First-principles data

* iPrOH adsorbed on bare TiN(111), ending in Ti, coverage 1.08 per nm², intact: vdW-DF2 (remark: at best metastable, as a reacted form is lower in r2SCAN+rVV10) shortest bond from adsorbate O to surface Ti 2.37 angstrom